DFT results

AgNi2Ga [P4/mmm], on the lattice of PdNi2Ga / DFT-r2SCAN / net moment 0.00 μB/atom
VSTe [P3m1] / r²SCAN+rVV10 / density of states within about 0.2 eV of the Fermi level 0.634 states/eV per atom / spin polarisation near the Fermi level 75.35 % / largest spin moment on one atom 1.469 μB
Zn2PN3 [Cmc21] / rev-vdW-DF2 / calculated smallest direct gap 3.421 eV
Pb2CdSeSTe [Cm] / MACE-MPA-0 (machine-learned potential) / energy of formation -0.47 eV/atom
Cs<sub>2</sub>KNaOAt<sub>2</sub> [Immm, no. 71] / SG4 (remark: doubtful: the cell and its end members may not have kept one structure) / energy of mixing from Cs2Na2OAt2 and Cs2K2OAt2 in the I4/mmm structure -0.918 meV/atom
HfTa<sub>3</sub>In<sub>8</sub> [I4/mmm, no. 139] / MACE-MPA-0 (machine-learned potential) / volume 22.0 Å³/atom
GeSn<sub>2</sub>Si [Cm, no. 8] / DFT-r2SCAN / density 4.745 g/cm³ / mean distance to the nearest neighbour 2.557 Å / lattice constant a 10.74 Å / lattice constant b 4.285 Å / lattice constant c 10.29 Å / β of the conventional cell 90.08 °
PbSe2 [Pnnm] / PET-OMat-S (machine-learned potential) / volume 32.9 Å³/atom
TiNbSi<sub>2</sub> [Immm, no. 71] / DFT-PBEsol / density 5.503 g/cm³ / mean distance to the nearest neighbour 2.567 Å / lattice constant a 3.537 Å / lattice constant b 4.477 Å / lattice constant c 7.507 Å / mean distance from the Nb site to its 12 nearest neighbours 2.785 Å
ScHf<sub>3</sub>N<sub>2</sub>S<sub>2</sub> [P3m1, no. 156] / DFT-r2SCAN / energy of formation -1.81 eV/atom
WMoAl<sub>2</sub> [Pm, no. 6] / TM (remark: doubtful) / mean Fermi velocity 4.813 10⁵ m/s
BF2 [P21/c], at 4 GPa / rVV10 (remark: without LO-TO splitting) / top optical phonon 1388 cm-1
Nb<sub>2</sub>W [I4/mmm, no. 139] / DFT-PBEsol / density of states within about 0.2 eV of the Fermi level 0.959 states/eV per atom / mean Fermi velocity 5.405 10⁵ m/s
ZrGaAl<sub>2</sub> [I4/mmm, no. 139], under an applied pressure of 20 GPa / rVV10 / calculated band gap 0.00 eV
ZnGa<sub>2</sub>O<sub>4</sub> [Cmcm, no. 63], constrained to the ZnAl<sub>2</sub>O<sub>4</sub> lattice / HISS / calculated band gap 5.95 eV
V<sub>2</sub>Sn [I4/mmm, no. 139], under an applied pressure of 3 GPa / DFT-HSE06 (remark: without LO-TO splitting) / top optical phonon 275 cm-1